First-principles data

Calculations on the reaction SiHCl3(g) → SiCl3* + H* (dissociative adsorption) at two top atoms that surface each other across a trough (bare Si and bare Si) on otherwise hydrogen-covered silicon (110) surface (in-plane supercell area 1.25 nm²) with transition-state theory on HSE06-D3(BJ)//r²SCAN+rVV10 (remark: r2SCAN+rVV10 missed its lab check on barriers) yield a log10 k (s⁻¹) for barrier crossing from the adsorbed state, 800 °C of 11.7 and a log10 k (s⁻¹) for barrier crossing from the adsorbed state, 1000 °C of 11.8.
Calculations on the reaction Si3H8(g) → SiH(SiH3)2* + H* (dissociative adsorption) at the two atoms of one dimer (bare Ge and bare Ge) on otherwise H-covered Si(001)-2×1 (2.36 nm² cell) with transition-state theory on r²SCAN+rVV10 (remark: this method missed its lab check on barriers) yield a log10 k (s⁻¹) for barrier crossing from the adsorbed state, 800 °C of 10.2 and a log10 k (s⁻¹) for barrier crossing from the adsorbed state, 1000 °C of 10.5.